DFT results

Calculations on a Si atom occupying an Al lattice site (site 1 of 2) in Al2Ga4N3P3 in P2 (1 out of 8) with DFT (PBEsol) yield a unit-cell parameter a of 4.972 Å, a b of 4.913 Å, a unit cell dimension c of 7.834 Å, an average of the 2 shortest interatomic distances from the doping site of 1.820 Å and a relative change in volume per atom of -0.319 %.

Calculations on a Zn atom occupying a Cd lattice site (site 2 of 2) in Hg2Cd2MgTe5 in Cm (1 out of 6) with DFT (r2SCAN) yield a unit-cell parameter a of 7.990 Å, a b of 4.614 Å, a unit cell dimension c of 18.94 Å, an average of the 4 shortest interatomic distances from the doping site of 2.679 Å and a relative change in volume per atom of -1.359 %.

With DFT (r2SCAN), we obtain for CrCs4Te4 in I-42m a unit-cell parameter a of 7.650 Å, a unit cell dimension c of 15.18 Å, a theoretical density of 4.090 g/cc, an average nearest-neighbor distance of 3.140 Å and a minimum distance between any two atoms of 2.563 Å.

Calculations on SrCuBi in P-6m2 with DFT (r2SCAN) yield a unit-cell parameter a of 4.579 Å, a unit cell dimension c of 4.639 Å, a theoretical density of 7.100 g/cc, an average nearest-neighbor distance of 2.935 Å and a minimum distance between any two atoms of 2.643 Å.

Calculations on V4Pt5Au in P4/mmm with DFT (r2SCAN) yield a unit-cell parameter a of 2.712 Å, a unit cell dimension c of 19.71 Å, a theoretical density of 15.76 g/cc, an average nearest-neighbor distance of 2.678 Å and a minimum distance between any two atoms of 2.626 Å.

Calculations on a Sn atom occupying an Al lattice site in AlAg7 in Fm-3m (1 out of 4) with DFT (r2SCAN) yield a unit-cell parameter a of 8.201 Å, an average of the 12 shortest interatomic distances from the doping site of 2.966 Å and a relative change in volume per atom of 1.389 %.

With DFT (r2SCAN), we obtain for Re substituting for Zr in Zr3O in P6322 (1 in 18) a unit-cell parameter a of 5.617 Å, a unit cell dimension c of 5.166 Å and a relative change in volume per atom of -2.284 %.

Calculations on AlB2-type NbB2 in P6/mmm with DFT (r2SCAN) yield a unit-cell parameter a of 3.103 Å and a unit cell dimension c of 3.319 Å. Experimentally, it has a = 3.1, c = 3.3 Å (hexagonal).